Ti₃Si₃N₈ in P6̄, No. 174 by BLYP → calculated band gap 1.91 eV
SrHg2Si2 in Imm2, +2.4% biaxial strain in the (001) plane by PBEsol → calculated band gap 0.00 eV
GeBi2Sb2Te7 in P3m1 by LDA (VWN) → calculated band gap 0.22 eV
LuH₃O₃ in P6₃, No. 173 by HSE06@PBE → calculated band gap 5.80 eV